Compound & Case & Theory & Remark & Phonon-scattering resonance frequency f$_{res}$ [THz] \\
\hline
4H-silicon carbide & $\mathrm{Zr_{C}}$ center, 4H structure, zirconium off-center at the quasicubic carbon site, in the +2 charge state & PBEsol (partly with r2SCAN force constants) + T-matrix & not checked against measurements; the defect's scattering is probably a little low; a weak resonance can come from the cell's size; from a small supercell, whose images affect the defect strongly & 2.9 \\